Simulation summary

formula  symmetry  case  method  remark  IP [eV]
Tl2CdSnTe4(100)  I-42m  d_slab = 8.7 Å  PBE0@PBE  -  6.17
CdZnS2(11-20)  P3m1  d_slab = 3.9 Å  PBEsol  -  6.25
Ga4SeS3  Cm  freestanding sheet, number of layers: 2  PBE+D3(BJ)  doubtful  5.96
CdHg2ZnS4(010)  Cm  d_slab = 8.2 Å  HSE06@PBE  -  6.51
Cs2GeF6  Fm-3m  (110) surface, 13.0 Å film  PBE0@PBE  -  10.28
disilicon dinitride oxide  -  (110) slab, thickness ~9 Å, As replacing the outermost N atoms  LDA  -  5.53
As4S3Se3  Cm  freestanding sheet, number of layers: 2  LDA  doubtful  5.26
Sn2S3Se  Cm  freestanding sheet, number of layers: 3  LDA  doubtful  6.12
Zn4Se2TeS  I-42m  (100) surface, 14.2 Å film  r2SCAN  -  4.80
Cd2SeTe(11-20)  P3m1  d_slab = 4.4 Å  LDA  -  5.84
Hf3S4Se2  Cm  freestanding sheet, number of layers: 2  HSE06@PBE  -  6.33
GaAl4P5(100)  I-4  d_slab = 17.3 Å  MS2  -  5.75
Sc2In3AlN6(010)  C2/m  d_slab = 9.6 Å  PBEsol  -  4.01
hafnium zirconate(010)  Pc  d_slab = 10.1 Å  PBEsol  -  7.09
KCaCO3F(11-20)  P-6m2  d_slab = 7.6 Å  PBE+D3(BJ)  -  5.52
Ga3AsSb2(100)  I-4m2  d_slab = 6.3 Å  r²SCAN+D4  -  4.82